DFT results

1. gaseous Ru(OMe), name: methoxoruthenium: ωB97M-V//ωB97X-D3(BJ) (remark: a ground state's spin is unsure) Ru 5s share of the extra electron's orbital in the relaxed anion 64 %, Ru 4d share of the extra electron's orbital in the relaxed anion 10 %, O 2p share of the extra electron's orbital in the relaxed anion 6 %, share of the extra electron's orbital in the relaxed anion that lies outside the free atoms' occupied shells 16 %, root-mean-square radius of the extra electron's orbital in the relaxed anion 2.2 Å
2. gaseous RuMeF, name: fluoro(methyl)ruthenium: ωB97M-V//ωB97X-D3(BJ) (remark: a structure keeps a stray imaginary mode) Ru 5s share of the extra electron's orbital in the relaxed anion 48 %, Ru 4d share of the extra electron's orbital in the relaxed anion 42 %, C 2p share of the extra electron's orbital in the relaxed anion 7 %, root-mean-square radius of the extra electron's orbital in the relaxed anion 1.8 Å
3. gaseous RuH, name: ruthenium monohydride: ωB97M-V//ωB97X-D3(BJ) (remark: spin-contaminated) Ru 5s share of the extra electron's orbital in the relaxed anion 76 %, Ru 4d share of the extra electron's orbital in the relaxed anion 14 %, share of the extra electron's orbital in the relaxed anion that lies outside the free atoms' occupied shells 8 %, root-mean-square radius of the extra electron's orbital in the relaxed anion 2.6 Å